[r2SCAN] cubic Fe₃Ge [Fm3̄m], (3 1 1) slab: work function = 4.37 eV
[r2SCAN] rhombohedral InGeTe₂ [R3̄m], (101̄1) slab: work function = 4.32 eV
[r2SCAN] orthorhombic CuRhZr [Pnma], (2 1 0) slab: work function = 4.26 eV
[r2SCAN] NbW8 [R-3], (2-1-13) surface: work function = 4.76 eV